Compound  Space group  Functional  Result
monoclinic Cd₂Mn₃O₈  C2/m  a learned potential, quasi-harmonic to first order, on a structure that the potential relaxed and DFT didn't  direction-averaged linear CTE at 300 K (MLIP) 6.4 ×10⁻⁶ K⁻¹; MLIP-predicted mean CLTE, 300 K to 1000 K 7.9 ×10⁻⁶ K⁻¹; average Grüneisen parameter at 300 K from a machine-learning potential 1.08; αV KT (300 K, ML potential) 2.97 MPa/K
cubic YS  Fm3̄m  a learned potential, quasi-harmonic to first order, on a structure that the potential relaxed and DFT didn't  direction-averaged linear CTE at 300 K (MLIP) 10.7 ×10⁻⁶ K⁻¹; MLIP-predicted mean CLTE, 300 K to 1000 K 11.4 ×10⁻⁶ K⁻¹; average Grüneisen parameter at 300 K from a machine-learning potential 1.87; αV KT (300 K, ML potential) 3.42 MPa/K; axial thermal expansivity along a at T = 300 K using a machine-learned force field 10.7 ×10⁻⁶ K⁻¹; MLIP-predicted axial thermal expansion coefficient αb at 300 K 10.7 ×10⁻⁶ K⁻¹